Computed values

trigonal TiRhZn(0001) slab (P-3m1), slab: large by the study of adsorption in BEEF-vdW (on RPBE's structures) → BEEF-vdW error estimate for E_ads(C) 0.27 eV, BEEF-vdW ensemble standard deviation of the CH3 adsorption energy 0.15 eV, Bayesian error estimate (BEEF-vdW) for the difference in carbon and CH3 adsorption energies 0.27 eV
Ba4In2Te2Se5 (P4/mbm) by HSE06 hybrid DFT → computed direct gap Eg^dir 2.71 eV
orthorhombic Au4Sb2O5 (Pnna) by HSE06 hybrid DFT → ΔHf -0.43 eV atom⁻¹
monoclinic Sr4AlSn5O16 (Cm) by r2SCAN meta-GGA (remark: the magnetic order is undecided) → maximum on-site magnetic moment 0.42 Bohr magnetons, magnetization 0.03 T, min(E_non-FM) − EFM 0.0 meV per magnetic atom